Simulation summary

amorphous SiO2 with 4.1×10¹⁴ OH/cm², reaction [C2H3O2]* + Ru(acac)2(CO)2 → [C2H3O2]Ru(acac)2(CO)* + CO (Ru(acac)2(CO)2 = bis(acetylacetonato)dicarbonylruthenium) at a full inhibitor layer of acetic acid (bound by AcOH + OH* → C2H3O2* + H2O; 3.4 per nm²), less one molecule per cell,, 10 Pa gas pressure, 1.45 nm² cell
functional: transition-state theory on HSE06-D3(BJ)//r2SCAN+rVV10
remark: not checked against measurements; an unconfirmed saddle; one patch of a glass that a learned potential made; the separated products may be too high; the slab has a lower form; with estimated vibrations
log10 of the net rate per site in s⁻¹ at 150 °C, for this reaction in the absence of competing ones: -22.2
log10 of the net rate per site in s⁻¹ at 250 °C, for this reaction in the absence of competing ones: -18.6
log10 of the net rate per site in s⁻¹ at 350 °C, for this reaction in the absence of competing ones: -16.2

β-Si3N4(0001) with 6.0 OH and 6.0 NH per nm², reaction AcOH → OAc* + H* (by O-H scission, opening one of the surface's Si-N bonds; AcOH = acetic acid), 1.50 nm² cell, gas at 10 Pa
functional: transition-state theory on optB88-vdW//r2SCAN+rVV10
remark: r2SCAN+rVV10 missed its lab check on sticking probabilities; a higher saddle may lie on the way; a lower path may exist; the product can fall back, so it assumes a further step that takes 1 s; the slab has a lower form; with estimated vibrations
log10 of the net rate per site in s⁻¹ at 150 °C, for this reaction in the absence of competing ones: -22.2
log10 of the net rate per site in s⁻¹ at 250 °C, for this reaction in the absence of competing ones: -20.6
log10 of the net rate per site in s⁻¹ at 350 °C, for this reaction in the absence of competing ones: -19.6
log10 of the net rate per site in s⁻¹ at 450 °C, for this reaction in the absence of competing ones: -18.8

clean W(110), reaction [C5H4N]* + Hf(NEtMe)4 → NEtMe* + [C5H4N]Hf(NEtMe)3* (Hf(NEtMe)4 = tetrakis(ethylmethylamido)hafnium) at a full inhibitor layer of pyridine (bound by pyridine → C5H4N* + ½ H2; 4.7 per nm²), 10 Pa gas pressure, 1.48 nm² cell
functional: transition-state theory on r2SCAN+rVV10
remark: not checked against measurements; a structure isn't fully relaxed; from a constrained structure, not a true saddle; the final products' energy is unknown; with estimated vibrations
log10 of the net rate per site in s⁻¹ at 150 °C, for this reaction in the absence of competing ones: -70.3
log10 of the net rate per site in s⁻¹ at 250 °C, for this reaction in the absence of competing ones: -58.3
log10 of the net rate per site in s⁻¹ at 350 °C, for this reaction in the absence of competing ones: -50.1

clean Ru(0001), reaction [C2H3O2]* + Ru(PhEt)(Et-chd) → [C2H3O2]Ru(PhEt)* + Et-chd (Ru(PhEt)(Et-chd) = (1-ethyl-1,4-cyclohexadiene)(ethylbenzene)ruthenium) at a full inhibitor layer of acetic acid (bound by AcOH → C2H3O2* + ½ H2; 7.6 per nm²), 10 Pa gas pressure, 1.57 nm² cell
functional: transition-state theory on r2SCAN+rVV10
remark: not checked against measurements; a higher saddle may lie on the way; from a constrained structure, not a true saddle; with estimated vibrations
log10 of the net rate per site in s⁻¹ at 150 °C, for this reaction in the absence of competing ones: -34.3
log10 of the net rate per site in s⁻¹ at 250 °C, for this reaction in the absence of competing ones: -27.8
log10 of the net rate per site in s⁻¹ at 350 °C, for this reaction in the absence of competing ones: -23.4

amorphous Al2O3 with 7.2 OH per nm², reaction C4H11OSi* + H* → C4H12OSi at a full inhibitor layer of butylsilane (bound by SiH3(nBu) + H* → SiC4H11* + H2; 2.7 per nm²), 1.11 nm² cell
functional: transition-state theory on rev-vdW-DF2//r2SCAN+rVV10
remark: r2SCAN+rVV10 missed its lab check on layers' densities and losses; one patch of a glass that a learned potential made; the loss may only thin the layer; the reference surface relaxed to a lower form; the slab has a lower form
log10 of the net rate per site in s⁻¹ at 150 °C, for this reaction in the absence of competing ones: 2.1
log10 of the net rate per site in s⁻¹ at 250 °C, for this reaction in the absence of competing ones: 5.4
log10 of the net rate per site in s⁻¹ at 350 °C, for this reaction in the absence of competing ones: 7.6
log10 of the net rate per site in s⁻¹ at 450 °C, for this reaction in the absence of competing ones: 9.2